When C on O's site next to Ti on Zr's site in monoclinic ZrO2 (space group P21/c) (charge +1, spin 1/2, on the O site with 3 Zr at a mean 2.09 Å, about C1 symmetry, nucleus: O with 2 Zr at 2.01 to 2.03 Å and 1 Ti at 2.28 Å, 2.61 Å from the atom with the most spin) is calculated with PBEsol on HSE06 geometries (remark: this charge is never the stable one), the ¹⁷O Fermi contact term is -7.46 MHz, the axial component of the ¹⁷O hyperfine tensor, (A∥ − A_iso)/2 is -4.95 MHz, the ¹⁷O quadrupolar coupling constant C_Q is -0.50 MHz and the N↑ − N↓ in the atom's Voronoi cell is 0.038 electrons. When the (Ti(Mg) + H(i)) complex in periclase (magnesia) (charge 0, spin 1/2, about Cs symmetry, nucleus: O with 5 Mg at 2.11 to 2.12 Å and 1 Ti at 2.18 Å, 2.18 Å from the atom with the most spin) is calculated with DFT-HSE06, the ¹⁷O HFC principal value A_ii (lowest in magnitude) is -3.23 MHz, the oxygen-17 hyperfine interaction tensor eigenvalue with the middle absolute value is 3.89 MHz, the ¹⁷O principal hyperfine coupling constant (largest in magnitude) is 4.14 MHz and the core-polarization contribution to the ¹⁷O isotropic hyperfine coupling constant is 0.94 MHz. We ran ωB97X-D3(BJ) on the product complex of the gas-phase silylation Rh(Me-amd)(CO)2 + Si2H6 → Rh(SiH3)(CO)2 + SiH3N(C(CH3)(NCH3))(CH3) (singlet; Me-amd: N,N'-dimethylacetamidinate) and found that its Rh–N separation for the bond that undergoes scission in the reaction is 2.11 angstrom, its Mayer bond order of the Rh–N bond broken in the reaction is 0.33, its Si···Si separation for the bond broken by the reaction is 3.66 angstrom, its Mayer BO for the Si-Si bond that undergoes cleavage is 0.00, its distance between the Rh and Si atoms that become bonded in the reaction is 2.39 angstrom and its MBO(Rh–Si) for the bond formed during the reaction is 0.81. We ran HSE06 on r2SCAN+rVV10 geometries on polar orthorhombic (Pca21) HfO2 with Ca on 6.25% of the cation sites and compensating vacancies on 3.12% of the O sites ((111) film at -2% biaxial strain, one quasi-random Hf30Ca2O62 cell, uniform polarization reversal with oxygen crossing the cation planes, through Pbcm) (remark: not checked against measurements) and found that its polarization reversal barrier is 160.7 meV per formula unit.